DFT results

| formula | method | TS Si···H distance (bond cleavage) [Å] | TS H···Br distance (bond formation) [Å] | abs(ν_imag) at the TS, rigid slab [cm⁻¹] | net charge on the adsorbate at the saddle point (Bader partitioning) [e] | change in forward activation energy on including zero-point energy [eV] |
|---|---|---|---|---|---|---|
| *Si2H6 + *Br → *SiH3SiH2 + *HBr on MoSi2(10-11) (hexagonal, Si-terminated) | rev-vdW-DF2 | 1.85 | 1.76 | 632 | -0.26 | -0.12 |